SevenNet-0 (machine-learned potential) run on tetragonal ThOs2Si2 (I4/mmm, no. 139), uniaxially strained by +1.5% along [001] finished: elastic strain energy = 1.705 meV/atom, uniaxial stress σ (positive in tension) = 2.100 GPa
PBEsol run on Cs2SnI6 (Fm-3m), +2% uniaxial strain along [001] finished: elastic strain energy = 0.312 meV/atom, uniaxial stress σ (positive in tension) = 0.162 GPa
RPBE run on RbCl (Pm-3m), +1.2% uniaxial strain along [110] finished: elastic strain energy = 0.195 meV/atom, uniaxial stress σ (positive in tension) = 0.140 GPa
PET-OMat-S (machine-learned potential) run on Ruddlesden-Popper Sr2TiO4 (I4/mmm), -1% biaxial strain in the (110) plane finished: elastic strain energy = 2.257 meV/atom, avg. in-plane stress (+ = tension) = -2.643 GPa